compound, symmetry, system, functional, substitution energy [eV]
W2Ir3Zn, P4/mmm, "Cd substitutional on Zn (Cd_{Zn}), 1 out of 4", PET-MAD-S 1.6 (machine-learned potential), 1.02